Calculated properties

1. α-cristobalite SiO2(101) surface with 4.9 single silanol groups per nm², band of the symmetric C-H stretch of CH3 bonded to Si (3 modes per cell) at the reacting site before the step O-SiMe3* + AlCl3 → O-AlCl2* + SiMe3Cl (earlier: SiMe3(NMe2) binds at O-H and loses NMe2 as HNMe2), 1.6 nm² supercell: r2SCAN+rVV10 (remark: not checked against measurements) absolute IR intensity A per cell (E-field perpendicular to the surface) 2.1 km/mol